GeSi3C3Sn in Cm by DFT-LDA => density of states within about 0.2 eV of the Fermi level 0.097 states/eV per atom
Ni₄GeSi₃ in R3, (101̄0) in-plane biaxial strain of -2.25% by DFT-LDA => density of states within about 0.2 eV of the Fermi level 0.359 states/eV per atom
LaBiAl2O6 in P42/mcm, at 4 GPa by GGA-PBEsol => theoretical band gap 2.90 eV
HfZr₂CN₂ in P3m1 by r²SCAN => formation energy -1.74 eV per atom
wurtzite CdSe, -1% uniaxial deformation along [0001] by GGA-PBE => mean transverse strain 0.304 %
EuAl4 in I4/mmm by r²SCAN => density of states within about 0.2 eV of the Fermi level 0.325 states/eV per atom, largest spin moment on one atom 6.504 μB
Cs3As in Fm-3m, at 2 GPa by PBE+D3(BJ) => shear modulus (Hill average) 7.59 GPa, Young's modulus (Hill average) 20.45 GPa, elastic constant C11 24.45 GPa, elastic constant C12 21.38 GPa, elastic constant C44 18.57 GPa
Ti₂AlN MAX phase, (0001) in-plane biaxial strain of -2.4% by SevenNet-0 (machine-learned potential) => energy relative to the unstrained cell 11.03 meV/atom, mean in-plane stress, positive in tension -5.647 GPa
AlSbO₄ in P3₁21 by r²SCAN => density 3.850 g/cm³, mean distance to the nearest neighbour 1.772 Å, lattice constant a 5.191 Å, lattice constant c 11.79 Å, mean distance from the Sb site to its 4 nearest neighbours 1.870 Å
Sr2CaTi2O7 in I4mm, +2.25% biaxial strain in the (100) plane by PET-MAD-S 1.6 (machine-learned potential) => energy relative to the unstrained cell 12.00 meV/atom, mean in-plane stress, positive in tension 6.476 GPa
HfV₄C₃ in P6₃/mmc, -1% uniaxial deformation along [0001] by PET-MAD-S 1.6 (machine-learned potential) => energy relative to the unstrained cell 1.163 meV/atom, uniaxial stress, positive in tension -3.304 GPa
SnPbGe2 in Pmm2, -0.8% biaxial strain in the (100) plane by GGA-PBEsol => volume 29.8 Å³ per atom
Ga₃AlN₄ in P4̄3m by GFN1-xTB (tight binding) => volume 12.8 Å³ per atom
Cd2SeTe in P3m1, +2.4% biaxial strain in the (0001) plane, other dimensions held by PET-OMAD-S+D3(BJ) (machine-learned potential) => energy relative to the unstrained cell 11.31 meV/atom, mean in-plane stress, positive in tension 2.380 GPa
H₂CdO₂ in P3̄m1, (0001) in-plane biaxial strain of +0.5% by WC => theoretical smallest direct gap 1.938 eV
rock-salt CaO in Fm-3m, at 0.5 GPa by r2SCAN+D4 => mean electron effective mass 0.56 electron masses [lab value: CaO (phase not stated) at ambient pressure: electron mass = 0.5 m_e (700 K, Hall mobility)]
WMoGeSi3 in Amm2, -2.25% uniaxial strain along [010], other dimensions held by optB88-vdW => theoretical band gap 0.00 eV
MnN in I4̄m2 by revPBE => density of states within about 0.4 eV of the Fermi level 0.801 states/eV per atom, largest spin moment on one atom 1.811 μB [lab value: MnN (θ, tetragonally distorted rocksalt, I4/mmm): ordered moment = 3.3 μB (for Mn, 298 K, neutron powder diffraction)]
HfWN₂ in P6̄m2, +2.4% uniaxial deformation along [0001] by CHGNet 0.3.0 (machine-learned potential) => energy relative to the unstrained cell 7.445 meV/atom, uniaxial stress, positive in tension 8.907 GPa
Ca₄PdO₆ in R3̄c by GGA-PBE => static dielectric constant 18.9
BaSnZr2O6 in Pmm2 by GGA-PBEsol => formation energy -2.96 eV per atom
Bi₂Se₂Te, atomically thin sheet by HSEsol => ionization potential 6.37 eV
LaMnZn₂ in P4/mmm, ferromagnetically ordered by GGA-PBE => volume 19.6 Å³ per atom
Cr₂AlAs in P2₁, (100) in-plane biaxial strain of +3% by GGA-PBEsol => volume 13.5 Å³ per atom